Compound  Space group  Case  Method  Remark  Result  lab value
HgSiN2  I-42d, no. 122  -  HSE06  -  computed band gap 1.64 eV  -
NiCu4  I4/m, no. 87  (001)-plane biaxial strain: -1.2%  HSE06  -  computed band gap 0.00 eV  unstrained Cu0.8Ni0.2 (alloy): band gap 0 eV (metallic, no gap)
CNH6F  R3m, no. 160  (0001)-plane biaxial strain: +1%  LDA  -  volume 7.6 Å³ per atom  -
NbPt2S2Se4  P3m1, no. 156  -  LDA  doubtful: it relaxed to a cell whose proportions differ from the given one's by over 8%  formation energy -0.59 eV per atom  -